Computed values

Task: estimate the r2SCAN+rVV10 result for Sn3SbAs2 (P-3m1).
Answer: a-axis plasma frequency 7.77 eV, plasma energy along the b direction 7.77 eV, plasma frequency ωp along c 8.01 eV and intraband plasma frequency maximised over crystal directions 8.01 eV

Q: What does r2SCAN give for ZnAlP2N5 (#8)?
A: The compression modulus is 161 GPa.

Task: estimate the r2SCAN result for the (100) facet of scandium tantalate (#113).
Answer: γ_surf 1.2 J/m²

Q: What does r2SCAN+rVV10 give for the copper vanadium telluride Cu2VTe2 (#166)?
A: The E_form is -0.3 eV per atom.

Q: What does HSE06 give for the strontium platinum arsenide SrPt2As2 (#14)?
A: The computed direct band gap is 1.15 eV and the theoretical density is 9.53 g/cm^3.

Task: estimate the r2SCAN+rVV10 with the gap of HSE06, with independent particles result for the mercury gold oxide HgAu2O4 (#88).
Answer: imaginary refractive index k of the film at 633 nm 0.00 and optical constant n of the film at a wavelength of 633 nm 2.78

Task: estimate the r2SCAN result for the scandium hafnium titanium nitride ScHfTiN3 (#156).
Answer: compression modulus 253 GPa

Q: What does r2SCAN give for BaLa4Si3O13 (P-3)?
A: The computed energy gap is 5.2 eV.